[PBEsol] Pt12ScSn3 (No. 123), neutral Sc antisite on the Sn site (Sc_Sn) (site 1 of 2), 32-atom supercell, referenced to the pure elements: energy of formation = -2.7 eV
[MACE-MPA-0 (machine-learned potential)] MgSnC2O6 (R-3), neutral Sn vacancy, 40-atom cell, from the pure elements: energy of formation = 2.1 eV
[rMS-RPBEl] BaPd8Pt4 (No. 12), neutral Pt antisite on the Pd site (Pt_Pd) (14-fold site), 26-atom supercell, referenced to the pure elements (remark: doubtful: it includes the strain energy of another functional's geometry): energy of formation = 0.2 eV
[PET-OMat-S (machine-learned potential)] Ag2Al7La2Sr (No. 12), neutral Ag monovacancy (V_Ag), 36-atom supercell, referenced to the pure elements: energy of formation = 0.9 eV
[MACE-MPA-0 (machine-learned potential)] RhTi3Zn2 (No. 99), neutral interstitial C atom (C_i), 24-atom supercell, referenced to the pure elements: energy of formation = -0.4 eV
[r²SCAN+SOC] AuCu2Pt9 (No. 123), neutral Pt monovacancy (V_Pt) (site 4 of 4), 48-atom supercell, referenced to the pure elements (remark: doubtful: it includes the strain energy of another functional's geometry): energy of formation = 1.1 eV
[r2SCAN] Ge2Si7Sn (No. 44), neutral Si antisite on the Sn site (Si_Sn), 50-atom supercell, referenced to the pure elements: energy of formation = -0.4 eV
[PET-OMat-S (machine-learned potential)] Ba2Ga5InSr3 (No. 187), neutral Ba monovacancy (V_Ba), 33-atom supercell, referenced to the pure elements: energy of formation = 1.0 eV
[HSE06] Ag2F7K3 (No. 68), neutral K monovacancy (V_K) (9-fold site), 24-atom supercell, referenced to the pure elements (remark: doubtful: it includes the strain energy of another functional's geometry): energy of formation = 4.4 eV
[r2SCAN] Heusler GaNi2Sc, neutral Sc monovacancy (V_Sc), 32-atom supercell, referenced to the pure elements: energy of formation = 3.1 eV
[HSE06] Al3As2Ga3Sb4 (No. 25), neutral Ga antisite on the Sb site (Ga_Sb) (site 1 of 3), 24-atom supercell, referenced to the pure elements (remark: doubtful: it includes the strain energy of another functional's geometry): energy of formation = 2.1 eV
[r2SCAN] Al5Ba5P (No. 187), neutral Ba monovacancy (V_Ba) (9-fold site), 44-atom supercell, referenced to the pure elements: energy of formation = 0.6 eV
[PET-OMat-S (machine-learned potential)] Cd4S5TeZn2 (No. 156), neutral Zn monovacancy (V_Zn) (next to 4 S), 36-atom supercell, referenced to the pure elements: energy of formation = 3.3 eV
[r²SCAN+rVV10+SOC] AgSiSr (No. 194), neutral Ag antisite on the Si site (Ag_Si), 24-atom supercell, referenced to the pure elements (remark: doubtful: it includes the strain energy of another functional's geometry): energy of formation = 0.3 eV
[GAM] SrAg6Zn6 (C2/m), neutral Ag vacancy (site 1 of 3), 26-atom cell, from the pure elements (remark: doubtful: it includes the strain energy of another functional's geometry): energy of formation = 1.0 eV
[PET-OMAD-S (machine-learned potential)] CuGaPd6 (No. 123), neutral interstitial N atom (N_i), 32-atom supercell, referenced to the pure elements: energy of formation = 1.6 eV
[r²SCAN+rVV10] AlHg2KS4 (No. 23), neutral Hg antisite on the Al site (Hg_Al), 32-atom supercell, referenced to the pure elements: energy of formation = 4.5 eV
[r²SCAN+rVV10] Al4Ti3C6 (R-3m), neutral Al-on-Ti antisite (site 1 of 2), 52-atom cell, from the pure elements: energy of formation = 3.4 eV
[r2SCAN] OP2S3Sc6 (No. 2), neutral Sc monovacancy (V_Sc) (next to 3 P and 3 S), 36-atom supercell, referenced to the pure elements: energy of formation = 2.8 eV
[r²SCAN+SOC] Al3Hf2Zr2 (No. 65), neutral Hf monovacancy (V_Hf), 28-atom supercell, referenced to the pure elements (remark: doubtful: it includes the strain energy of another functional's geometry): energy of formation = 2.5 eV
[r2SCAN] C2HfSi2Ti3 (No. 6), neutral Ti monovacancy (V_Ti) (site 3 of 3), 32-atom supercell, referenced to the pure elements: energy of formation = 4.3 eV
[SevenNet-0 (machine-learned potential)] Nb5Ru3 (P4/mmm), neutral Nb-on-Ru antisite (site 2 of 2), 32-atom cell, Ru-rich: energy of formation = 0.4 eV
[r²SCAN+SOC] AlScTiZr (No. 129), neutral Zr antisite on the Ti site (Zr_Ti), 32-atom supercell, referenced to the pure elements: energy of formation = 0.0 eV
[HSE06+D3(BJ)] Mo2S5Se5W3 (No. 8), neutral S antisite on the Se site (S_Se) (site 2 of 5), 30-atom supercell, referenced to the pure elements (remark: doubtful: it includes the strain energy of another functional's geometry): energy of formation = -0.3 eV